DFT results

1. Hf4Te3Se5, sheet: LDA (remark: doubtful: it includes the strain energy of another functional's geometry) ΔE_mix vs. isostructural 2D HfSe2 and 2D HfTe2 5.151 meV atom⁻¹